First-principles data

## tetragonal TaSi2C3 (space group I-4m2)
DFT-PBE results
density of states within about 0.2 eV of the Fermi level: 0.360 states/eV per atom

## hcp thulium (space group P6_3/mmc), (0001) in-plane biaxial strain of -1.5%
DFT (LDA) results
remark: doubtful: the result may have an error that comes from the set-up or the analysis
density of states within about 0.2 eV of the Fermi level: 10.21 states/eV per atom
mean Fermi velocity: 0.368 10⁵ m/s
spin polarisation near the Fermi level: -92.09 %

## C15 yttrium dialuminide, (001) in-plane biaxial strain of +0.5%
DFT-PBEsol results
density of states within about 0.2 eV of the Fermi level: 0.595 states/eV per atom
energy relative to the unstrained cell: 0.536 meV/atom
mean in-plane stress, positive in tension: 1.002 GPa

## cubic CuAl (space group Pm-3m), pressure: 2 GPa
DFT-PBE results
density of states within about 0.2 eV of the Fermi level: 0.337 states/eV per atom

## orthorhombic MoCr2N3 (space group Immm)
DFT-PBEsol results
density of states within about 0.2 eV of the Fermi level: 0.418 states/eV per atom
spin polarisation near the Fermi level: 2.29 %
largest spin moment on one atom: 2.484 μB

## NiCuAl3 (space group P-3m1)
revPBE results
density of states within about 0.2 eV of the Fermi level: 0.188 states/eV per atom

## monoclinic VTiGe2Si2 (space group C2), applied [010]–[100] shear of +3.6%
DFT (LDA) results
density of states within about 0.2 eV of the Fermi level: 0.362 states/eV per atom

## tetragonal VRuBi2O6 (space group P4/mmm), pressure: 4 GPa
vdW-DF-C09 results
density of states within about 0.2 eV of the Fermi level: 0.617 states/eV per atom
spin polarisation near the Fermi level: 50.48 %
largest spin moment on one atom: 0.875 μB

## monoclinic barium bismuthate (space group C2/m), applied [010]–[001] shear of +2.25%
DFT-PBEsol results
remark: doubtful
density of states within about 0.2 eV of the Fermi level: 0.044 states/eV per atom

## rhombohedral Co2RhRu (space group R-3m)
DFT-PBEsol results
density of states within about 0.2 eV of the Fermi level: 1.387 states/eV per atom
mean Fermi velocity: 3.502 10⁵ m/s
spin polarisation near the Fermi level: -14.85 %
largest spin moment on one atom: 1.222 μB

## orthorhombic SnNiAg2 (space group Pmm2), (001) in-plane biaxial strain of +4.5%
DFT-r2SCAN results
density of states within about 0.2 eV of the Fermi level: 0.451 states/eV per atom

## rhombohedral TiCo2MnO6 (space group R3)
DFT-PBE results
density of states within about 0.2 eV of the Fermi level: 0.589 states/eV per atom
spin polarisation near the Fermi level: -100 %
largest spin moment on one atom: 2.390 μB

## cubic InAg4Y (space group F-43m), -1.5% biaxial strain in (001), no Poisson relaxation
DFT (LDA) results
remark: doubtful
density of states within about 0.2 eV of the Fermi level: 0.074 states/eV per atom

## ThIr5 (space group P6/mmm)
DFT (LDA) results
density of states within about 0.2 eV of the Fermi level: 1.110 states/eV per atom

## SnZrTe4, ultrathin sheet
DFT-PBEsol results
density of states within about 0.2 eV of the Fermi level: 0.343 states/eV per atom

## tetragonal CuCoLa2Sb4 (space group P-4m2), +1.5% biaxial strain in (001), no Poisson relaxation
WC results
density of states within about 0.2 eV of the Fermi level: 0.674 states/eV per atom
spin polarisation near the Fermi level: -36.37 %

## cubic AlMn2Nb (space group Fm-3m)
AM05 results
density of states within about 0.2 eV of the Fermi level: 0.778 states/eV per atom
mean Fermi velocity: 2.330 10⁵ m/s
spin polarisation near the Fermi level: -90.58 %
largest spin moment on one atom: 1.123 μB

## monoclinic Sn2InCuAg4 (space group Pm), (010) in-plane biaxial strain of -2%
DFT-PBE results
density of states within about 0.2 eV of the Fermi level: 0.321 states/eV per atom
mean in-plane stress, positive in tension: -1.432 GPa

## trigonal SbNbBi2Cl2 (space group P3m1)
PBE+D3(BJ) results
density of states within about 0.2 eV of the Fermi level: 0.559 states/eV per atom

## orthorhombic ReW (space group Cmmm), pressure: 16 GPa
DFT-PBE results
density of states within about 0.2 eV of the Fermi level: 0.800 states/eV per atom
enthalpy relative to the CsCl type structure: 29.09 meV/atom

## rhombohedral NiMn (space group R-3m)
optB86b-vdW results
remark: doubtful
density of states within about 0.2 eV of the Fermi level: 1.680 states/eV per atom
mean Fermi velocity: 2.764 10⁵ m/s

## SnSi2CGe2 (space group Imm2), +2.4% biaxial strain in the (001) plane, other dimensions held
DFT-PBE results
density of states within about 0.2 eV of the Fermi level: 0.217 states/eV per atom

## tetragonal Ni3Co3FeMn (space group P-4m2), +3.6% biaxial strain in (001), no Poisson relaxation
DFT-PBEsol results
density of states within about 0.2 eV of the Fermi level: 1.145 states/eV per atom
largest spin moment on one atom: 3.125 μB
mean in-plane stress, positive in tension: 12.54 GPa

## tetragonal CuSr2Cl4I2 (space group I4/mmm), pressure: 1.5 GPa
DFT-r2SCAN results
density of states within about 0.2 eV of the Fermi level: 0.290 states/eV per atom